First-principles data

formula & case & method & remark & final-state energy with products adsorbed, relative to reactants at infinite separation [eV] \\
\hline
amorphous HfO2 with 6.7 OH per nm² & reaction [C6H6N]* + GaCl3 → Cl* + [C6H6N]GaCl2 at a full inhibitor layer of aniline (bound by aniline + OH* → C6H6N* + H2O; 4.2 per nm²), less one molecule per cell,, 1.19 nm² cell & r²SCAN+rVV10 & not checked against measurements; in the adsorbed product the ligand only bridges to the surface; one patch of a glass that a learned potential made & -1.02 \\